## mixed Br/F-terminated Si(100)-(2×1), made from the one-Br-per-dimer-atom surface by replacing 3.4 Br per nm² with F, reaction Br(surface) + 1/2 F2(g) → F(surface) + 1/2 Br2(g), 1.18 nm² cell
r²SCAN+rVV10 results
remark: this method missed its lab check on metals
cumulative average reaction energy up to this coverage, starting from zero: -2.44 eV